vacancy-compensated Ba-doped Pca2₁ ZrO₂, Ba on 6.25% of cation sites and vacancies on 3.12% of O sites (film orientation (001), +2% biaxial strain, single quasi-random Zr₃₀Ba₂O₆₂ supercell, lowest unconstrained path located for switching 32 formula units) was studied in HSE06 on r2SCAN+rVV10 geometries, where its calculated band gap (at the transition state) equals 5.18 eV. Within HSE06 on r2SCAN+rVV10 geometries, indium-doped rocksalt ZnO, dopant site fraction 12.5%, compensating cation-vacancy site fraction 6.25% (zero stress, one Zn₃₉In₆O₄₈ special quasirandom structure (SQS)) (remark: this method missed its lab check) is found to have a calculated band gap (counting any defect levels) of 2.50 eV. wurtzite AlN co-doped with Be (8.33% of cation sites) and Ti (8.33% of cation sites) (zero stress, one Al₄₀Be₄Ti₄N₄₈ special quasirandom structure (SQS)) was studied in HSE06 on r2SCAN+rVV10 geometries (remark: this method missed its lab check), where its calculated band gap (counting any defect levels) equals 3.29 eV. tetragonal (P42/nmc) Hf0.5Zr0.5O2 with S on 1.56% of the anion sites (stress-free, one quasi-random Hf16Zr16O63S cell) was studied in HSE06 on r2SCAN+rVV10 geometries (remark: not checked against measurements), where its calculated band gap (counting any defect levels) equals 5.05 eV.